{"formula": "asymmetric Σ9 (771)/(-5-57) grain boundary in FCC Rh with tilt axis [1-10]", "xc": "r2SCAN", "d_min(Rh-Rh) [Å]": 2.37}
{"formula": "an isolated pair of neutral B and P atoms", "case": "lowest electronic state found, classical scattering by the repulsive part of the potential, P striking B at rest, by laboratory energy", "xc": "scalar-relativistic r2SCAN", "remark": "not checked against measurements", "Sn at 387 eV [eV Å²]": 262, "Sn at 1160 eV [eV Å²]": 382, "Sn at 3865 eV [eV Å²]": 516, "Sn at 11596 eV [eV Å²]": 541}